{"compound": "CdSiP2", "space_group": "Pca21", "method": "an optimally tuned hybrid (PBE-based, with a spin-orbit correction)", "calculated energy difference ΔEg between the smallest direct and fundamental band gaps using the optimally tuned (OT) hybrid [eV]": 0.00}
{"compound": "Ba3K3AsP2", "space_group": "P-62m", "method": "an optimally tuned hybrid (PBE-based, with a spin-orbit correction)", "calculated energy difference ΔEg between the smallest direct and fundamental band gaps using the optimally tuned (OT) hybrid [eV]": 0.00}